Simulation summary

According to DFT-LDA, a (100) slab of NiScP (Pnma, #62) (film thickness 9.4 Å) has a WF of 4.44 eV. According to HSE12s, a (110) slab of Ru2HfGe (Fm-3m, #225) (film thickness 6.6 Å) has a WF of 4.14 eV. At the DFT (PBEsol) level, a (001) film of SrCa4Au2 (about 8 Å thick (on the ordered crystal's own axes), with Y for the outermost Ca) shows a WF of 2.70 eV. At the BEEF-vdW level, a (010) slab of In2PSb (P2_1/m, #11) (film thickness 5.5 Å) (remark: doubtful) shows a WF of 4.77 eV. According to HSE03, a (100) slab of tetragonal Heusler SnRh2Fe (film thickness 6.1 Å) has a WF of 4.34 eV. According to TM, the (100) surface of ScMnPt2 (I4/mmm) (4.1 Å film) has a WF of 4.09 eV. According to HSE12s, the (110) surface of InGaBi2 (C2/m) (4.3 Å film) (remark: doubtful) has a WF of 4.01 eV. According to DFT-LDA, a (100) slab of GaPtCoTi (I-4m2, #119) (film thickness 5.8 Å) has a WF of 4.31 eV. According to HSE06 hybrid DFT, a (100) film of ScAgGa (about 9 Å thick ({11-20} on the underlying hexagonal axes), with Pd for the outermost Ag) has a WF of 4.33 eV. At the HSE06 hybrid DFT level, a thin (100)-oriented layer of Sn4CaSe6 (film thickness ~9 Å, plane indexed on the ordered lattice) shows a WF of 4.92 eV. At the optPBE-vdW level, a (110) slab of Cu5Au4Ni (P4/mmm, #123) (film thickness 4.1 Å) shows a WF of 5.27 eV. According to r2SCAN+rVV10, the (110) surface of MgAg8Sn2 (C2/m) (7.9 Å film) has a WF of 4.28 eV.